r²SCAN predicts that tetragonal GeP (I4mm, tetragonal) has a compression modulus of 86 GPa. r²SCAN gives CaAgSbO4 (I-4, tetragonal) (remark: without LO-TO splitting) an ω_max(Γ) of 736 cm⁻¹.